Formula  Symmetry  System  Theory  Remark  Formation energy [eV]
GeSi11  P-4m2  neutral missing Si atom (V_Si) (site 3 of 6), 48-atom supercell, Si-rich conditions  SevenNet-l3i5 (machine-learned potential)  -  2.37
Al2InSc2N5  R3m  neutral Al antisite on the In site (Al_In), relative to the pure elements, supercell of 40 atoms  DFT (r2SCAN)  doubtful: it includes the strain energy of another functional's geometry  -2.79
AlGaTi2  Pmmm  neutral missing Ga atom (V_Ga), relative to the pure elements, supercell of 32 atoms  PET-MAD-S 1.6 (machine-learned potential)  -  2.93
InAlGa2O6  R3  neutral H at an interstitial site (H_i), relative to the pure elements, supercell of 40 atoms  PBE+D3  doubtful: it includes the strain energy of another functional's geometry  2.11